{"formula": "H-terminated Si0.5Ge0.5(100)-(2×1) (one H per dimer atom)", "case": "recoil ejection of Ge from the surface, kick along the outward normal to Ge, 3 Ge-Ge and 1 Ge-Si bonds to the surface, 2.66 Å below the highest atom, 1.22 nm² cell at 0 K", "xc": "r2SCAN molecular dynamics", "remark": "not checked against measurements", "residual outward E_k of escaped Ge (est., E_recoil = 11.21 eV) [eV]": 0.38}